Computed values

Calculations on the reaction O-Nb(OEt)4* + H2O → O-Nb(OH)(OEt)3* + EtOH (co-reactant's ligand exchange; following O-H* + Nb(OEt)5 → O-Nb(OEt)4* + EtOH; the grafted Nb is bonded to one O and one OH of the surface) on hydroxylated α-cristobalite SiO2(101) (single silanols, 4.9 OH/nm²) (computational cell spanning 1.63 nm^2) with HSE06-D3(BJ)//r²SCAN+rVV10 yield a slab LUMO energy relative to vacuum after the reaction step (any gaseous product removed) of -2.06 eV.